DFT results

Mn$_4$Se$_3$S$_2$ in C2/m by r²SCAN -> largest sphere-integrated spin magnetic moment 4.05 μ_B
Ti2Se3 in P21/m by r²SCAN -> largest sphere-integrated spin magnetic moment 0.59 μ_B
CeCu4Al8 in I4/mmm by r²SCAN -> largest sphere-integrated spin magnetic moment 0.90 μ_B
CaNiSnO(PO4)2 in Pnma by r2SCAN+U -> largest sphere-integrated spin magnetic moment 1.73 μ_B, average spin splitting within 1 eV below the valence band maximum 0.010 eV, average spin splitting in the lowest 1 eV of unoccupied states 0.019 eV, altermagnetic stabilisation energy, min E$_{other}$ − min E$_{AM}$ 0.0 meV per magnetic atom
Pt$_2$Rh$_8$Fe in C2/m by r²SCAN -> largest sphere-integrated spin magnetic moment 3.38 μ_B
Pd$_2$CoRb$_2$S$_4$ in Fmmm by r2SCAN+rVV10 -> largest sphere-integrated spin magnetic moment 1.08 μ_B
IrFeSrP$_2$ in I$\bar{4}$m2 by r²SCAN -> largest sphere-integrated spin magnetic moment 2.19 μ_B
Sn$_3$NiCo$_2$Sc$_3$ in P$\bar{6}$2m by r²SCAN -> largest sphere-integrated spin magnetic moment 1.17 μ_B, average spin splitting within 1 eV below the valence band maximum 0.007 eV, average spin splitting in the lowest 1 eV of unoccupied states 0.008 eV, maximal spin polarization P of the charge current 0.0 %, altermagnetic stabilisation energy, min E$_{other}$ − min E$_{AM}$ 1.1 meV per magnetic atom